Task: estimate the DD-r2SCAN result for Zn on Ge's site in rutile GeO2 (space group P42/mnm) (net spin 2 μB at charge 0 and 1 μB at charge -1, in a metastable form at charge 0) (remark: a lower electronic state was found; a real capture probably passes through an excited state; from an extrapolated curve; such barriers missed their lab check, and real ones can be far lower).
Answer: classical capture barrier from the configuration-coordinate curves (electron capture at charge 0) 0.87 eV, Marcus capture barrier (electron capture at charge 0) 0.52 eV, classical capture barrier from the configuration-coordinate curves (hole capture at charge -1) 0.03 eV and Marcus capture barrier (hole capture at charge -1) 0.01 eV

Task: estimate the r2SCAN+rVV10//rev-vdW-DF2 result for the reaction Ti(CH3)2Cp2* + H* → Ti(CH3)Cp2* + CH4* on Si-terminated C54-TiSi2(111) precovered with 13.2 H per nm² (A = 1.82 nm²) (remark: the same calculation in rev-vdW-DF2 missed its lab check on clean surfaces' barriers; the surface itself rearranges; the layer rearranges into a lower form than its reference; the layer has a lower arrangement that the search missed; the search may have missed a lower arrangement of the layer; may include a further rebuilding of the surface; only an estimate, as no saddle converged).
Answer: activation barrier from the separately adsorbed reactants 1.08 eV